* triclinic ZnMg3Cd2Te6 (P1): DFT-r2SCAN (remark: without LO-TO splitting) highest zone-center phonon frequency 262 cm⁻¹
* monoclinic Cd6Se3STe2 (C2): DFT-r2SCAN formation energy -0.7 eV per atom
* LaTaN2O (Fmm2): DFT-PBEsol (remark: without LO-TO splitting) highest zone-center phonon frequency 903 cm⁻¹
* BaAgO2 (Cmmm): WC density of states within about 0.2 eV of the Fermi level 0.478 states/eV per atom
* NbSi (Cmcm): DFT-PBEsol formation energy -0.6 eV per atom
* cubic BiAuBa2 (Fm-3m), using the Ba2AuSb cell parameters: GW (G0W0@r²SCAN) calculated band gap 0.9 eV
* tetragonal AgTa2 (P4/nmm): MACE-MPA-0 (machine-learned potential) lowest optical phonon at the zone centre (negative if imaginary) 62.43 cm⁻¹
* NiAs-type MgTe (P63/mmc), +3% biaxial strain parallel to (11-20), zero out-of-plane strain: MACE-MPA-0 (machine-learned potential) energy relative to the unstrained cell 15.63 meV/atom, mean in-plane stress, positive in tension 2.883 GPa
* tetragonal TaCdN2 (I41/amd): optB86b-vdW volume 12 Å³ per atom
* monoclinic CuAgSr2Se4 (C2/m): DFT-r2SCAN shear modulus (Hill average) 15.02 GPa, Young's modulus (Hill average) 40.31 GPa, Poisson's ratio (Hill average) 0.342, longitudinal speed of sound in a polycrystal 3.514 km/s, transverse speed of sound in a polycrystal 1.723 km/s, elastic Debye temperature 191.6 K
* monoclinic Cs4H4Se3S (Cm): r²SCAN+D3(BJ)-ATM (remark: doubtful: it includes the strain energy of another functional's geometry) energy of mixing from CsHS and CsHSe in the P21/m structure 1.623 meV/atom
* rhombohedral WIn6O12 (R-3), uniaxially strained by -3.6% along [0001], zero transverse strain: DFT-r2SCAN lowest optical phonon at the zone centre (negative if imaginary) 94.48 cm⁻¹, mean electronic relative permittivity 4.757, long-wavelength refractive index (mean over directions) 2.181, birefringence (extraordinary less ordinary index) -0.076